Task: estimate the r2SCAN+rVV10 result for ZnMnIn4Se8 (space group P-4).
Answer: m$_e$* 0.18 m_0

Task: estimate the r²SCAN result for KCu5V3O13 (space group P-1).
Answer: m$_e$* 5.30 m_0

Q: What does r2SCAN+U give for Co2SiO4 (space group Pnma)?
A: The m$_e$* is 11.00 m_0.

Q: What does r²SCAN give for SrCd$_2$F$_6$ (space group P-31m, #162)?
A: The m$_e$* is 0.56 m_0.

Q: What does r2SCAN+rVV10 give for Cs2LaGdS4 (space group P-3m1)?
A: The m$_e$* is 0.65 m_0.

Q: What does r2SCAN+U give for MnTiSb2O8 (space group Cmmm)?
A: The m$_e$* is 0.56 m_0.

Task: estimate the r²SCAN result for K$_3$NaW$_2$O$_8$ (space group C2/c, #15).
Answer: m$_e$* 2.80 m_0

Task: estimate the r2SCAN+U+rVV10 result for Tl$_2$CrCl$_5$ (space group P4/mmm, #123).
Answer: m$_e$* 0.92 m_0

Q: What does r2SCAN+rVV10 give for Ca$_2$SnBr$_6$ (space group R-3m, #166)?
A: The m$_e$* is 0.51 m_0.

Task: estimate the r2SCAN+rVV10 result for C$_3$H$_8$MgN$_2$O$_6$ (space group P2$_1$2$_1$2$_1$, #19).
Answer: m$_e$* 5.90 m_0

Q: What does r2SCAN+U give for CaCoOsO$_6$ (space group P312, #149)?
A: The m$_e$* is 7.70 m_0.

Task: estimate the r2SCAN+rVV10 result for Cs5SbS4F2 (space group Amm2).
Answer: m$_e$* 1.00 m_0